DFT results

| Formula | Symmetry | Method | Result | expt. |
|---|---|---|---|---|
| MoMnRh14 | P4/mmm, tetragonal | DFT-r2SCAN | largest on-site spin moment (sphere-integrated) 3.78 μ_B | - |
| FeCoAs | P-62m, hexagonal | DFT-r2SCAN | largest on-site spin moment (sphere-integrated) 2.81 μ_B | - |
| Pb2RuF8 | C2/m, monoclinic | DFT-r2SCAN | largest on-site spin moment (sphere-integrated) 1.14 μ_B | - |
| GdAgGe | P-62m | DFT-r2SCAN | largest on-site spin moment (sphere-integrated) 7.10 μ_B | - |
| CuCrTiS4 | Imma, orthorhombic | DFT-r2SCAN | largest on-site spin moment (sphere-integrated) 2.72 μ_B; energy difference E_non-AM − EAM between the most stable non-altermagnetic and altermagnetic orders -26 meV per magnetic atom | - |
| MnIr5Ga4 | P4/mmm | DFT-r2SCAN | largest on-site spin moment (sphere-integrated) 3.92 μ_B | - |
| Ca3Y3MnS8 | R-3m | DFT-r2SCAN | largest on-site spin moment (sphere-integrated) 4.42 μ_B | - |
| Zr5Co4Ni | P4/mmm, tetragonal | DFT-r2SCAN | largest on-site spin moment (sphere-integrated) 1.54 μ_B | - |
| Sc3FeRh4 | P4/mmm, tetragonal | DFT-r2SCAN | largest on-site spin moment (sphere-integrated) 3.53 μ_B | - |
| orthorhombic perovskite CaCoO3 | - | r2SCAN+U | largest on-site spin moment (sphere-integrated) 2.27 μ_B; energy difference E_non-AM − EAM between the most stable non-altermagnetic and altermagnetic orders -32 meV per magnetic atom | - |
| Pd2OF3 | Pm, monoclinic | DFT-r2SCAN | largest on-site spin moment (sphere-integrated) 1.06 μ_B | - |
| RbTi2Cl7 | P2_1/m, monoclinic | r2SCAN+U+rVV10 | largest on-site spin moment (sphere-integrated) 0.78 μ_B; energy difference E_non-AM − EAM between the most stable non-altermagnetic and altermagnetic orders -7.6 meV per magnetic atom | - |
| PdPuO4 | P2_1/c, monoclinic | r2SCAN+U | largest on-site spin moment (sphere-integrated) 2.88 μ_B; energy difference E_non-AM − EAM between the most stable non-altermagnetic and altermagnetic orders -1.1 meV per magnetic atom | - |
| Ca4Ru2O9 | P21/c | DFT-r2SCAN | largest on-site spin moment (sphere-integrated) 1.45 μ_B; energy difference E_non-AM − EAM between the most stable non-altermagnetic and altermagnetic orders -2.4 meV per magnetic atom | - |
| Li2FeGaO4 | P2/m | r2SCAN+U | largest on-site spin moment (sphere-integrated) 4.00 μ_B | - |
| CePd2Ga2 | P4/nmm | DFT-r2SCAN | largest on-site spin moment (sphere-integrated) 1.01 μ_B | - |
| MnPd4Bi | C2/m | DFT-r2SCAN | largest on-site spin moment (sphere-integrated) 4.26 μ_B | - |
| Fe2HBr6 | P-1, triclinic | r2SCAN+U+rVV10 | largest on-site spin moment (sphere-integrated) 3.83 μ_B | - |
| NbFe3Ga2 | C2/m, monoclinic | DFT-r2SCAN | largest on-site spin moment (sphere-integrated) 2.52 μ_B | - |
| Y2MnAlC | P4/mmm, tetragonal | DFT-r2SCAN | largest on-site spin moment (sphere-integrated) 3.02 μ_B | - |
| MnPd4Au2 | P1, triclinic | DFT-r2SCAN | largest on-site spin moment (sphere-integrated) 4.25 μ_B | - |
| Cm2O2(SO4) | C2/c, monoclinic | DFT-r2SCAN | largest on-site spin moment (sphere-integrated) 6.38 μ_B; energy difference E_non-AM − EAM between the most stable non-altermagnetic and altermagnetic orders -8.8 meV per magnetic atom | - |
| Fe3GaN | R-3m, rhombohedral | DFT-r2SCAN | largest on-site spin moment (sphere-integrated) 2.22 μ_B | - |
| NiRhIr2 | Pmm2, orthorhombic | DFT-r2SCAN | largest on-site spin moment (sphere-integrated) 0.43 μ_B | - |
| AgCrTeO6 | Cc, monoclinic | DFT-r2SCAN | largest on-site spin moment (sphere-integrated) 1.59 μ_B; mean spin splitting ⟨ΔEs⟩ of the filled bands (topmost 1 eV) 0.034 eV; mean spin-splitting energy over the first 1 eV of the unoccupied bands 0.028 eV | - |
| CaCu3Ti4O12 | Im-3 | DFT-r2SCAN | largest on-site spin moment (sphere-integrated) 0.64 μ_B | ordered moment = 1 μB (perovskite-like, powder, for Cu, neutron diffraction) |
| La2MgVN | P4/mmm, tetragonal | DFT-r2SCAN | largest on-site spin moment (sphere-integrated) 1.44 μ_B | - |
| NaFeNbS3 | P2_1/m, monoclinic | DFT-r2SCAN | largest on-site spin moment (sphere-integrated) 2.70 μ_B | - |
| RaMn2O4 | P21/m | r2SCAN+U | largest on-site spin moment (sphere-integrated) 3.34 μ_B | - |
| ScCrRh4Ga2 | P4/mmm, tetragonal | DFT-r2SCAN | largest on-site spin moment (sphere-integrated) 2.95 μ_B | - |
| Ag2Mn2TaS6 | C2/m, monoclinic | DFT-r2SCAN | largest on-site spin moment (sphere-integrated) 3.97 μ_B | - |
| Ba4Ru3TaO12 | R-3m, rhombohedral | DFT-r2SCAN | largest on-site spin moment (sphere-integrated) 0.78 μ_B | - |